Simulation summary

When one impact of a neutral 50 eV Ar atom on (100) face of TiN with no adsorbed species (at normal incidence, trajectory 0.63 Å from the outermost N and 1.49 Å from Ti lying 0.2 Å below the top, 0 K substrate, depths referenced to the uppermost host atom, positive downward, negative above it) is calculated with r2SCAN molecular dynamics (remark: one trajectory, not a mean), the kinetic energy of the slab (at 0.8 fs) is 0.00 eV, the kinetic energy of the slab (at 5 fs) is 0.00 eV, the kinetic energy of the slab (at 9.2 fs) is 0.00 eV, the kinetic energy of the slab (at 13.4 fs) is 0.11 eV, the kinetic energy of the slab (at 17.9 fs) is 1.81 eV and the kinetic energy of the slab (at 23.3 fs) is 8.03 eV.
We ran hybrid DFT (HSE06) on an In atom (bonded to 4 O at 2.12 to 2.41 Å; 3.2 Å from the defect's centre; 1.1 Å into the amorphous InGaZnO4 from the interface) at an O vacancy with 2 N in place of 2 O beside it (charge +5; spin moment 1 μB; 4.0 Å into the amorphous InGaZnO4 from the interface) in a stack of a-SiO₂/a-InGaZnO₄ stack (model 2) (remark: one small model of the interface; includes a wider rearrangement of the stack; an unsure alignment; atoms move off their sites; the defect has rebonded away from its first site) and found that its intrinsic-atomic-orbital (IAO) charge of In (ground state) is 0.96 e.
When Ag at the (101̄3)[12̄10] symmetric tilt grain boundary in hcp Ru (substitutional solute on the Ru site, 4.5 atoms nm⁻²) is calculated with LAK + Landauer transport (remark: the same calculation in r2SCAN missed its lab check on pure metals' clean boundaries; may not be converged), the specific resistance added to the clean boundary's is 0.206 fΩ m², the specific resistance is 0.525 fΩ m², the mean electron reflection probability is 48.1 % and the Landauer conductance per area is 0.9168 ×10¹⁵ S/m².
When a defect pair of a silicon atom occupying an yttrium lattice site and a calcium atom occupying an yttrium lattice site in bixbyite yttrium sesquioxide (net charge -1, electron spin 1/2, host Y sites with 6 bonds to O averaging 2.28 Å and 6 averaging 2.28 Å, symmetry close to C1) is calculated with DD-PBE0 on HSE06 geometries (remark: this charge is never the stable one), the net spin on all the Ca atoms is 0.00 electrons, the net spin on all the O atoms is 0.38 electrons, the net spin on all the Si atoms is 0.01 electrons and the net spin on all the Y atoms is 0.61 electrons.